LAK on r2SCAN geometries predicts that a Zn atom (bonded to 3 O and 1 H; to 4 O without the defect; 1.65 Å from the defect) at an O vacancy holding one H (charge -1; as H on metal; the missing O was bonded to 1 Ga and 2 Zn; nearest metals Zn at 1.6 Å, Ga at 1.7 Å, Zn at 2.1 Å, Zn at 2.8 Å and Zn at 3.7 Å) in low-density amorphous InGaZnO4 (5.24 g/cm³) (remark: such values missed their lab check; a learned potential made the glass; it may ionize in a larger cell; metals trap two of the electrons, and in HSE06 such forms are almost never as stable as charge +1) has an electric quadrupole interaction constant C_Q(⁶⁷Zn) of -25.8 MHz.